First-principles data

Crystal & Space group & Theory & Result \\
\hline
monoclinic potassium copper thorium selenide (K$_2$Cu$_2$ThSe$_4$) & C2/m, #12 & r²SCAN+rVV10 & electron density of states mass 1.1 m_e; effective density of conduction states at 300 K 2.9e+19 per cm³; distance to the next conduction band 0.90 eV; hole mass 0.99 m_e; hole density of states mass 2.4 m_e; effective density of valence states at 300 K 9.3e+19 per cm³ \\
Ba3Bi2PuO9 & P-3m1 & r2SCAN meta-GGA & electron density of states mass 12 m_e; effective density of conduction states at 300 K 1e+21 per cm³; distance to the next conduction band of its spin 0.00 eV; hole mass 0.93 m_e; hole density of states mass 1.3 m_e; effective density of valence states at 300 K 3.9e+19 per cm³ \\
AgV2(PO4)(P2O7) & C2/c & r²SCAN+U & electron density of states mass 4.1 m_e; effective density of conduction states at 300 K 2.1e+20 per cm³; distance to the next conduction band of its spin 0.00 eV; distance to the conduction bottom of the other spin 1.23 eV; hole mass 6.8 m_e; hole density of states mass 3.3 m_e \\
orthorhombic potassium zinc chloride (K$_2$ZnCl$_4$) & Pna2$_1$, #33 & r²SCAN+rVV10 & electron density of states mass 0.45 m_e; effective density of conduction states at 300 K 7.7e+18 per cm³; distance to the next conduction band 0.76 eV; hole mass 1.5 m_e; hole density of states mass 3.0 m_e; effective density of valence states at 300 K 1.3e+20 per cm³ \\
triclinic C$_{13}$H$_{10}$F$_3$N$_3$O$_2$ & P-1, #2 & r²SCAN+rVV10 & electron density of states mass 3.4 m_e; effective density of conduction states at 300 K 1.6e+20 per cm³; distance to the next conduction band 0.01 eV; hole mass 11 m_e; hole density of states mass 6.0 m_e; effective density of valence states at 300 K 3.6e+20 per cm³ \\
triclinic Na$_2$SbO$_6$H$_5$ & P-1, #2 & r2SCAN meta-GGA & electron density of states mass 0.47 m_e; effective density of conduction states at 300 K 8e+18 per cm³; distance to the next conduction band 1.80 eV; hole mass 16 m_e; hole density of states mass 17 m_e; effective density of valence states at 300 K 1.8e+21 per cm³ \\
monoclinic barium yttrium gallium oxide (Ba$_2$YGaO$_5$) & P2$_1$/c, #14 & r2SCAN meta-GGA & electron density of states mass 0.52 m_e; effective density of conduction states at 300 K 9.3e+18 per cm³; distance to the next conduction band 0.40 eV; hole mass 6.7 m_e; hole density of states mass 9.7 m_e; effective density of valence states at 300 K 7.5e+20 per cm³ \\
cubic barium aluminum protactinium sulfide (Ba$_2$AlPaS$_6$) & Fm-3m, #225 & r²SCAN+rVV10 & electron density of states mass 22 m_e; effective density of conduction states at 300 K 2.6e+21 per cm³; distance to the next conduction band 0.07 eV; hole mass 0.75 m_e; hole density of states mass 2.5 m_e; effective density of valence states at 300 K 9.7e+19 per cm³ \\